Computed values

| Crystal | Space group | System | Method | Remark | Result |
|---|---|---|---|---|---|
| gaseous HfPhCl3 | - | name: trichloro(phenyl)hafnium | binary-encounter-Bethe (BEB) theory on Hartree-Fock orbitals with an ωB97M-V threshold | not checked against measurements; Hartree-Fock's electronic state may differ from DFT's | ionization rate constant Kiz for Maxwellian electrons at Te = 2 eV 5.6e-16 m³/s; ionization rate constant Kiz for Maxwellian electrons at Te = 3 eV 4.7e-15 m³/s; ionization rate constant Kiz for Maxwellian electrons at Te = 5 eV 3.1e-14 m³/s; ionization rate constant Kiz for Maxwellian electrons at Te = 10 eV 1.7e-13 m³/s |
| TiSi₂ | #70 | F interstitial defect, competing low-energy geometry with off-lattice host Si, F coordination: 2 Si + 1 Ti, d(F–nearest ideal Si site) = 1.14 Å | r2SCAN+rVV10 on rescaled r2SCAN geometries | not checked against measurements | relative energy (above r2SCAN's most stable site, which has F next to 1 Si and 2 Ti, host Si displaced off the lattice sites; without zero-point energy) -0.01 eV |
| ligand substitution [Co(H₂O)₆]²⁺ + C₃H₅O₃⁻ ⇄ [Co(C₃H₅O₃)(H₂O)₅]⁺ + H₂O in aqueous medium | - | ligand, in any protonation state: L-lactate | r2SCAN-D4/SMD//B3LYP-D4 with 12 explicit outer waters | the same calculation in ωB97M-V/SMD missed its lab check; the method's mean absolute error on like measurements is 1.9 log units | decadic logarithm of the complexation constant at 25 °C 4.5 |
| bare W(110) | - | C atom (in C5H16NSi2; bonded to 3 H and Si; one of 5 alike) of reacted SiMe3(NHSiMe3) (split into C5H16NSi2 (on W) and CH3 (on W)), coverage 0.88 per nm² | r2SCAN on r2SCAN+rVV10 geometries | other products may be lower | Bader charge on C in the ground state -0.72 e; Bader atomic charge q(C) in the core-hole final state, hole charge counted -1.41 e; number of electrons gained by the adsorbate on core-hole formation from Bader analysis, which overestimates the charge transfer 0.60; CLS_max − CLS_min for C 1s over like atoms (initial state) 0.20 eV |
| gas-phase dissociative electron attachment e⁻ + GeHMe2Cl → GeHMe2 + Cl⁻ | - | - | ωB97M-V//ωB97X-D3(BJ) | not checked against measurements | thermodynamic threshold energy at 0 K 0.80 eV |
| yttrium and niobium co-doped ZrO₂, antipolar orthorhombic phase (Pbca), at 12.5% and 12.5% of cation sites, respectively | - | fully relaxed Zr₂₄Y₄Nb₄O₆₄ supercell, one special quasi-random structure | r2SCAN+rVV10 | - | average Bader charge per Y atom 2.25 e; average Bader charge per Zr atom 2.69 e; average Bader charge per Nb atom 2.88 e; average Bader charge per O atom -1.33 e |
| Au | #225 | Sc replacing Au at the peak of the γ-surface path for a 1/6[11-2] displacement on (111) | RPBE on r2SCAN geometries | not checked against measurements | ΔE_seg (site adjacent to the fault plane, nearest position, negative = segregation favored) 0.040 eV; ΔE_seg (most favorable site near the fault, negative = segregation favored) -0.010 eV |
| SiO₂/4H-SiC(11-20) structure after nitridation | - | Si atom (bonded to 4 C at 1.86 to 1.95 Å; 2.2 Å into the 4H-SiC from the interface) in a stack | r2SCAN ΔSCF on HSE06 geometries | atoms' shifts narrowly missed their lab check; one small model of the interface; the frozen core made Si's shifts 12% too large in test molecules | Si 2p XPS peak shift toward higher binding energy from the average position inside the 4H-SiC 0.10 eV |
| pair of neutral As and Te atoms in vacuum | - | state: lowest found, energy reference: free atoms | scalar-relativistic ωB97M-V | not checked against measurements | interaction energy at a separation of 0.3 Å 10208.7 eV; interaction energy at a separation of 0.35 Å 6917.0 eV; interaction energy at a separation of 0.45 Å 3431.5 eV; interaction energy at a separation of 0.5 Å 2476.4 eV; interaction energy at a separation of 0.6 Å 1397.4 eV; interaction energy at a separation of 0.7 Å 839.5 eV |
| (0001)-oriented wurtzite Al₀.₆₇Sc₀.₃₃N between shorted (111)-oriented platinum electrodes | - | 6 cation planes thick, ordered alloy with zigzag chains of the rarer cation, fcc Pt strained to fit the film, abrupt single-domain model, at the interface that the polarization points away from | r2SCAN+rVV10 | not checked against measurements | surface density of contacts between the film's N and the electrode's Pt 10.9 per nm²; length of the shortest contact between nitrogen in the film and platinum in the electrode 2.09 Å; mean contact distance d(N_film–Pt_electrode) 2.12 Å; surface density of contacts between the film's Sc and the electrode's Pt 14.5 per nm²; length of the shortest contact between scandium in the film and platinum in the electrode 2.67 Å; mean contact distance d(Sc_film–Pt_electrode) 3.32 Å |
| amorphous Si₃N₄, surface groups: 4.3 NH₂/nm² + 4.3 NH/nm² | - | trichloro(cyclopentadienyl)hafnium adsorbed on a full inhibitor layer of acetylacetone (enol) (bound by Hacac + NH2* → C5H7O2* + NH3; 3.4 per nm²), less one molecule per cell,, lateral cell area: 1.16 nm² | r2SCAN+rVV10 | one patch of a glass that a learned potential made; the slab has a lower form | shortest hafnium–oxygen distance, from the molecule to an inhibitor 2.17 Å; z(Hf, precursor) − z(top heavy atom, undisturbed layer) 1.9 Å; net QTAIM (Bader) charge of the adsorbed species -0.07 e |
| the gas-phase reaction GaH2(CF3) → GaH2 + CF3 | - | - | a collision-limit estimate on PBE0-D3(BJ) | not checked against measurements | log10 of the upper-bound first-order rate constant (s⁻¹) in the high-pressure limit at 200 °C -14.5; log10 of the upper-bound first-order rate constant (s⁻¹) in the high-pressure limit at 300 °C -8.9; log10 of the upper-bound first-order rate constant (s⁻¹) in the high-pressure limit at 400 °C -5.0 |
| HF adsorbed on H-terminated Ge(110), with one H on each top Ge atom | - | non-dissociative adsorption, θ = 0.74 nm⁻² | r2SCAN+rVV10 | - | net Bader charge of the adsorbate -0.04 e; vacuum energy level shift on adsorption 0.33 eV |
| one Cr atom on free-standing monolayer h-BN with a single B vacancy whose 3 rim atoms are replaced by O | - | where it lands, in a periodic sheet of 71 atoms | r2SCAN+rVV10 | - | ε_HOMO relative to E_vac on the atom's side -3.09 eV; lowest unoccupied molecular orbital (LUMO) energy with respect to the vacuum on the atom's side of the sheet -1.56 eV |
| atomic silicon adsorbed on the Si-terminated (021) surface of ZrSi₂ in the C49 structure | - | bulk-truncated surface | RPBE + transition-state theory with r2SCAN vibrations | the same calculation in r2SCAN missed its lab check on pure metals' adatoms; another, rearranged cut of this plane is lower; this ideal face wouldn't be stable in equilibrium | log10 of the surface-defect hopping diffusivity in cm²/s at 300 °C, parallel to [100] -4.0 |
| gaseous Ru(CNMe) | - | name: (methyl isocyanide)ruthenium | binary-encounter-Bethe (BEB) theory on Hartree-Fock orbitals with an ωB97M-V threshold | not checked against measurements; Hartree-Fock's electronic state may differ from DFT's | ionization rate constant Kiz for Maxwellian electrons at Te = 2 eV 1.7e-15 m³/s; ionization rate constant Kiz for Maxwellian electrons at Te = 3 eV 8.1e-15 m³/s; ionization rate constant Kiz for Maxwellian electrons at Te = 5 eV 3.4e-14 m³/s; ionization rate constant Kiz for Maxwellian electrons at Te = 10 eV 1.3e-13 m³/s |
| amorphous Si₃₆F₈O₆₈ representing fluorosilicate glass (SiOF) with 7 at.% F | - | reaction Si-F + H2O → Si-OH + HF of one molecule with one Si-F bond, at one Si–F bond of length 1.58 Å chosen for a low saddle-point energy, with nearest neighbours 1 F and 3 O for the attacked atom and 1 Si for the leaving atom | rev-vdW-DF2 on r2SCAN+rVV10 geometries | barely checked against measurements; the glass is a bond-switching model; probably about 0.2 eV too low, to judge by coupled cluster on molecules | ETS (vs. free gas + empty glass) 0.62 eV; activation energy Ea from the lowest-energy pre-reaction state at the bond 0.34 eV |
| Hf | #194 | diffusion of interstitial H, slowest diffusion direction, almost isotropic, tunneling neglected | r2SCAN + harmonic transition-state theory | this method missed its lab check on activation energies | log10 diffusivity (m²/s, T = 100 °C) -12.8; log10 diffusivity (m²/s, T = 400 °C) -9.9; log10 diffusivity (m²/s, T = 800 °C) -8.5; apparent activation energy of the diffusion coefficient at 400 °C 0.48 eV; log10 of the diffusion pre-exponential factor D0 (m²/s) at 400 °C -6.3 |
| ZrN | Fm-3m | in tension along [100], other stresses relaxed | r2SCAN | - | true axial stress σt under 1% tensile strain 4.69 GPa; true axial stress σt under 2.5% tensile strain 10.9 GPa; true axial stress σt under 5% tensile strain 19.1 GPa; true axial stress σt under 7.5% tensile strain 25.0 GPa |
| rs-MgO (16-f.u. supercell, 1 Mg replaced with Be) | - | -1% biaxially strained (001) film, Cm structure | r2SCAN+rVV10 | not checked against measurements | total-energy difference (strained minus stress-free cell) 3.8 meV per formula unit; avg. in-plane stress (tensile +, compressive −) -3.4 GPa |
| bare Mo(110) | - | reaction AlMe2(OiPr) → C5H12AlO* + H* (by C-H scission; AlMe2(OiPr) = isopropoxodimethylaluminium), 1.12 nm² cell | optB88-vdW//r2SCAN+rVV10 | r2SCAN+rVV10 missed its lab check on barriers; a lower path may exist; other bonds change too | activation energy Ea referenced to the adsorbed state 0.37 eV; ETS relative to the separated reactants -2.13 eV; largest on-path barrier, referenced to a local minimum along the path 0.51 eV |
| pristine (-111) facet of m-HfO₂ | - | surface Hf atom (bonded to 6 O, and to Cl of the adsorbate; 1.4 Å below the adsorbate-free surface's top heavy atom; one of 3 alike) beside intact adsorbed TiCl4, adsorbed at a surface density of 0.76 × 10¹⁴ per cm² | r2SCAN on r2SCAN+rVV10 geometries | - | Bader charge on Hf in the ground state 2.63 e; Bader atomic charge q(Hf) in the core-hole final state, hole charge counted 2.75 e; CLS_max − CLS_min for Hf 4f7/2 over like atoms (initial state) 0.29 eV |
| (H₂)_i in amorphous In–Ga–Zn–O (In:Ga:Zn = 10:1:1) | - | mean across sites adjacent to voids | HSE06 + transition-state theory with r2SCAN prefactors | a learned potential made the glass; not checked against measurements | log10 k, k in s⁻¹, for the lowest-barrier conversion H₂ → one H on metal + one hydroxyl, charge state 0, 100 °C 7.1; log10 k, k in s⁻¹, for the lowest-barrier conversion H₂ → one H on metal + one hydroxyl, charge state 0, 250 °C 8.5; log10 k, k in s⁻¹, for the lowest-barrier conversion H₂ → one H on metal + one hydroxyl, charge state 0, 400 °C 9.3 |
| the reaction cyclo[CCHCH(O)CHCHCH]* → CHCHCHCCHCHO* on Ir(111) | - | - | rev-vdW-DF2 | - | breaking C–C bond length in the transition state 2.10 Å; ν‡ (magnitude of the imaginary frequency, fixed slab) 403 cm-1; net charge on the adsorbate at the saddle point (Bader partitioning) -0.60 e; ZPE difference between transition state and initial state -0.09 eV |